First-principles data

Compound & Case & Method & Remark & Hill bulk modulus [GPa] & Hill shear modulus [GPa] \\
\hline
monoclinic P21/c Hf0.5Zr0.5O2 co-doped with Gd (6.25%) and Ta (6.25%) on the cation sublattice & stress-free, one quasi-random Hf14Zr14Gd2Ta2O64 cell & r²SCAN+rVV10 & not checked against measurements & 169 & 94 \\
polar orthorhombic (Pca21) ZrO2 with Lu on 18.8% of the cation sites and compensating vacancies on 4.69% of the O sites & stress-free, one quasi-random Zr26Lu6O61 cell & DFT (LDA) & not checked against measurements; the polar phase is strongly distorted & 209 & 86 \\